First-principles data

Crystal  Case  Method  Remark  Core-level Hf 4f7/2 binding-energy shift (relative to the substrate's own line) [eV]
bare monoclinic HfO2(001)  surface Hf atom (bonded to 4 O and 2 H, and to Si of the adsorbate; 0.8 Å below the adsorbate-free surface's top heavy atom) beside intact adsorbed trisilylamine, coverage 0.95 per nm²  PBEsol ΔSCF on r2SCAN+rVV10 geometries  its lab check passed, but had no case like this; the surface is metastable, as it has a lower form; at best metastable, as a reacted form is lower; a bond of the surface opens; less sure for a transition metal in a compound  -0.14